| Compound | Space group | Case | Functional | Remark | Result | lab value |
|---|---|---|---|---|---|---|
| La2CuGa | Amm2 | - | r²SCAN | - | mean atomic volume 26.2 Å³/atom | - |
| Ca2Ti3O8 (calcium titanium oxide) | C2/m, no. 12 | - | HSEsol, of the electrons alone, at long wavelengths | - | refraction index 2.027; refractive index anisotropy (Δn) 0.270 | - |
| Sr2GeO4 | Fd-3m, no. 227 | - | HSE06 with independent particles | - | Abbe number from the HSE06 band structure 38.8; ε∞ (HSE06-IPA) 3.11; optical absorption coefficient at 193 nm (HSE06 bands) 7.59 per μm | - |
| ErYAl2O6 (erbium yttrium aluminum oxide) | Pmc21, no. 26 | temperature: 300, mass of: Y, mass: 167.3 | Boltzmann equation in r²SCAN, with Y's mass set to 167.3 | - | orientation-averaged phonon thermal conductivity at 300 K from the Boltzmann transport equation using r²SCAN and a modified mass for one element 11.00 W/(m K); maximum directional κL at 300 K from the r2SCAN phonon Boltzmann transport equation with one element's mass modified 12.07 W/(m K); smallest principal component of the lattice thermal conductivity tensor at 300 K from the Boltzmann transport equation with r²SCAN and a modified mass for one element 9.47 W/(m K); ratio of κph along the most conductive direction to that along the least conductive at 300 K with one element assigned a different mass (Boltzmann transport, r²SCAN meta-GGA) 1.27; direction-averaged κL at 300 K without isotope scattering (r2SCAN phonon BTE, modified atomic mass for one element) 11.06 W/(m K); average phonon linewidth-to-frequency ratio at 300 K from the r2SCAN Boltzmann transport equation with the mass of one element modified 1.53 % | - |
| YAlO3 (yttrium aluminum oxide) | Pnma, no. 62 | - | r²SCAN | - | maximum directional lattice thermal conductivity at 600 K from the Boltzmann transport equation with r2SCAN 6.08 W/(m K) | - |
| CdGaSbS | Pmn21 | - | r²SCAN | - | E_f -0.50 eV atom⁻¹ | - |
| BaGeTeO6 | P-6c2, no. 188 | - | HSE06, with r²SCAN's spin-orbit correction | - | theoretical bandgap of the photodiode absorber 5.00 eV | - |
| In4S (indium sulfide) | I4/m, no. 87 | - | r²SCAN+rVV10 | - | E_f -0.14 eV atom⁻¹ | - |
| La2Ti2O7 | Cmc21 | - | r²SCAN | - | optical dielectric constant calculated with r2SCAN 5.16 | - |
| TaVO4 (tantalum vanadium oxide) | I41md, no. 109 | - | r²SCAN+U with independent particles and r²SCAN+U's gap, where absorption reaches 1 per μm | by direct transitions alone, 0.11 eV above the indirect gap | absorption onset (α = 1 μm⁻¹) 1.37 eV | - |
| LiLa2Te3 (lithium lanthanum telluride) | Immm, no. 71 | - | r²SCAN+rVV10 | - | E_f -1.67 eV atom⁻¹ | - |
| Fe3Si | P4/mmm | - | r²SCAN | - | bulk modulus B0 166 GPa | - |
| LaNbSi | P4/nmm | - | r²SCAN, for the best-conducting or the mean polarisation | above a zero of ε1 at 1.06 eV that is too damped to count | lowest plasmon excitation energy (polarization-averaged or polarized along the best-conducting direction) 14.88 eV | - |
| Cu8Si (copper silicide) | I4/mmm, no. 139 | - | r²SCAN | - | bulk modulus B0 166 GPa | - |
| Sr3In2P4 | Pnnm | - | a photodiode's simulation (drift-diffusion, with HSE06's gap and AMSET on r²SCAN's bands) | - | photodiode 3 dB bandwidth 6.99 GHz; bandwidth-efficiency product 6.99 GHz; photocurrent density at saturation 389.3 A/cm²; quantum efficiency under 355 nm illumination 100 % | - |
| fergusonite NbLuO4 | - | - | HSE | - | theoretical band-gap energy 5.30 eV | - |
| Cu2ScTe3 (copper scandium telluride) | C2/m, no. 12 | - | r²SCAN+rVV10 | - | mean atomic volume 24.6 Å³/atom | - |
| La2SeF4 | R-3m, no. 166 | - | HSE06+D3 | - | theoretical direct gap Eg^dir 4.32 eV; crystallographic density Dx 6.29 g/cm3; energy relative to the most stable decomposition products -12 meV atom⁻¹ | - |
| Ba2Pt3 | P-3m1 | - | r²SCAN | - | E_f -0.65 eV atom⁻¹ | - |
| Al2ZnO4 spinel | - | - | r²SCAN | - | crystallographic density Dx 4.62 g/cm3; energy relative to the most stable decomposition products -66 meV atom⁻¹; cohesive energy 5.76 eV atom⁻¹ | density = 4.6 g/cm³ (gahnite, specific gravity) |
| orthorhombic Mo3In2O12 | - | - | r²SCANh | - | clamped-ion dielectric permittivity ε(∞) 2.87; lowest zone-center optical phonon frequency 9 cm⁻¹; highest zone-centre vibrational frequency including the LO shift 1029 cm⁻¹ | - |
| W2Fe3P (tungsten iron phosphide) | P63/mmc, no. 194 | - | r²SCAN | - | net magnetization 0.00 μ_B/atom | - |
| CuPt2S4 (copper platinum sulfide) | P2/m, no. 10 | - | r²SCAN | - | bulk modulus B0 101 GPa | - |
| Ag2ZnIn2S5 | C2221 | temperature: 900, carriers: holes, doping: 19 | r²SCAN's bands with HSE06's correction to the gap (with spin-orbit coupling) | - | theoretical band gap with SOC 1.70 eV | - |